GeCrTe3, two-dimensional structure
functional: PBEsol
CBM depth below vacuum: 4.69 eV

Zn2SSe (space group P3m1), (11-20) surface, 3.8 Å film
functional: LDA
CBM depth below vacuum: 3.40 eV

zincblende SiGe, (110) facet, H-terminated 5.9 Å slab
functional: PBE0@PBE
CBM depth below vacuum: 2.58 eV

In3P2Sb (space group P3m1, no. 156), (11-20) facet, thickness t = 8.6 Å
functional: LDA
CBM depth below vacuum: 4.02 eV

In3Ga3S3TeSe2, two-dimensional structure
functional: HSE06
remark: doubtful
CBM depth below vacuum: 3.30 eV

WMoTe4 (space group C2/m), sheet, 2 layers
functional: rev-vdW-DF2
CBM depth below vacuum: 3.97 eV

CaHfO2Te (space group I4mm), (100) surface, 3.8 Å film
functional: HSEsol
CBM depth below vacuum: 2.45 eV

Cs5ClBr4 (space group I4/m, no. 87), (100) facet, thickness t = 22.6 Å
functional: PBE
CBM depth below vacuum: 0.82 eV